First-principles data

The recoil ejection of Al from the surface of (111)-oriented aluminum with 3.6 × 10¹⁴ oxygen atoms/cm² added to its bare surface (kick along the outward normal to Al, 6 Al-Al and 2 Al-O bonds to the surface, 0.61 Å below the highest atom, 0.83 nm² cell at 0 K, one trajectory at 6.779 eV recoil) was studied in r²SCAN molecular dynamics, where its restoring force on the aluminum atom at t = 66.47 fs equals 1.40 eV/Å, its restoring force on the aluminum atom at t = 83.8 fs equals 1.06 eV/Å, its restoring force on the aluminum atom at t = 104.8 fs equals 0.39 eV/Å and its restoring force on the aluminum atom at t = 128.79 fs equals 0.25 eV/Å.
The recoil ejection of Al from the surface of reconstructed amorphous Al2O3 with OH (single recoil event of 20.33 eV, Al knocked outward at 0° to the surface normal, starting 3.04 Å below the highest atom, 4 Al-O bonds to the substrate, 1.11 nm² supercell at 0 K) was studied in r²SCAN molecular dynamics (remark: a learned potential made the glass), where its restoring force on the aluminum atom at t = 42.95 fs equals 2.20 eV/Å, its restoring force on the aluminum atom at t = 53.45 fs equals 1.61 eV/Å, its restoring force on the aluminum atom at t = 64.81 fs equals 1.03 eV/Å and its restoring force on the aluminum atom at t = 78.26 fs equals 0.52 eV/Å.